First-principles data

At the TASK level, oxygen interstitial close to the amorphous La2O3/amorphous SiO2 interface (a-La2O3 side, 3.2 Å from interface 1, nearest neighbors 4 La and 1 O (q = +2), 4 La (q = -2)) (remark: one site in one model; a metastable level in HSE06; includes a wider rearrangement of the stack; the defect moves or rebonds away from this site; not converged with the cell's size; its depth differs with its charge; the same calculation in HSE06 missed its lab check) shows a thermodynamic charge-state transition energy (0/-1) measured from the valence band top of amorphous La2O3 of 1.22 eV and a thermodynamic charge-state transition energy (-1/-2) measured from the valence band top of amorphous La2O3 of 0.27 eV. At the HSE06 level, hydrogen interstitial close to the amorphous La2O3/amorphous HfO2 interface (z = 2.6 Å into a-HfO2 (z = 0 at interface 1), nearest bonded atoms 1 O at q = +1, 1 Hf and 2 La at q = -1) (remark: one site in one model; not converged with the cell's size; its depth differs with its charge; this method missed its lab check) shows a thermodynamic charge-state transition energy (+1/-1) measured from the valence band top of amorphous La2O3 of 2.88 eV, a separation between the amorphous La2O3 conduction-band edge and the +1/-1 trap level, E_C − E_t of 1.85 eV, a thermodynamic charge-state transition energy (+1/-1) measured from the valence band top of amorphous HfO2 of 3.55 eV and a separation between the amorphous HfO2 conduction-band edge and the +1/-1 trap level, E_C − E_t of 2.00 eV.